## MgPd2PtN3F3 [Pm]
LDA results
remark: doubtful: it includes the strain energy of another functional's geometry
formation energy referenced to the Pm phases of MgPt3N3F3 and MgPd3N3F3: -72.11 meV atom⁻¹